Simulation summary

crystal & space group & theory & remark & heat of formation [eV/atom] \\
\hline
K2Pd3Te4 & Fmmm & PET-OMAD-S (machine-learned potential) & - & -0.56 \\
CaFHO & Pmn2₁, No. 31 & rMS-RPBEl & - & -2.49 \\
rubidium vanadium bromide (RbVBr₃) & P6₃/mmc, No. 194 & MACE-MPA-0 (machine-learned potential) & not the ground state & -1.37 \\
Al2TaNbO8 & Imm2 & DFT-PBEsol & - & -2.90 \\
Li₂SiTe₄Zn & I-42m, No. 121 & DFT-HSE06 & - & -0.63 \\
BeCd₄SeTe₄ & I-4m2, No. 119 & DFT-r2SCAN & - & -0.54 \\
SrCuIn & C2/m & vdW-DF-cx & doubtful: it relaxed to a cell whose proportions differ from the given one's by over 8% & -0.28 \\
Pt₇Al intermetallic & Fm-3m, No. 225 & OFR2 & - & -0.34 \\